According to hybrid DFT (HSE06), Ca2AlGeAs (P21/m) has a calculated minimum direct band gap of 0.343 eV. At the SCAN level, a neutral missing Br atom (v(Br)) in CsO4Br (I41/amd) (24-atom supercell) (remark: doubtful: the run may have ended in a false, metastable or unconverged electronic or spin state) shows a total magnetic moment per cell of 3 μ_B and a largest atomic spin magnetic moment of 0.628 μ_B. At the hybrid DFT (HSE06) level, neutral Zr on the Y site (Zr(Y)) in Y2ZrZn3 (P-3m1) (36-atom cell, chemical potentials of the pure elements) (remark: doubtful: it includes the strain energy of another functional's geometry) shows an E_f of 0.1 eV. According to mBEEF, a neutral missing Al atom (v(Al)) (next to 8 Al and 4 Mo) in Mo2RuAl5 (P4/mmm) (32-atom cell, chemical potentials of the pure elements) (remark: doubtful: it includes the strain energy of another functional's geometry) has an E_f of 1.6 eV. According to DFT (r2SCAN), Rb2K2LiAgAs2 (P-1) has a Voigt–Reuss–Hill shear modulus of 10.08 GPa, a Hill Young's modulus E_H of 25.85 GPa, a Poisson's ratio (Voigt–Reuss–Hill average) of 0.283, a longitudinal sound speed in the polycrystalline material of 3.130 km s⁻¹, a transverse elastic wave velocity in the polycrystal of 1.722 km s⁻¹ and a Debye temperature from elastic constants of 181.2 K. At the DFT (PBEsol) level, a neutral missing N atom (v(N)) (site 1 of 5) in Hf6Zr2C3N5 (Cm) (48-atom supercell) shows a density of states within about 0.4 eV of the Fermi energy of 0.255 states/eV per atom. At the HSEsol level, a (100)-oriented LuCoH3 surface (Cmcm) (3.5 Å thick) (remark: doubtful: this k-mesh is coarse for a metal) shows a valence band maximum below the vacuum level of 3.0 eV. At the DFT (r2SCAN) level, Nb4Co3Ir (Pm) shows a volume per atom of 15 Å³/atom.